Simulation summary

InGaAl2P4 in Amm2 by HSE06 → theoretical band-gap energy 2.17 eV
PtIr₂Hf in Cmmm by HSE06 → theoretical band-gap energy 0.00 eV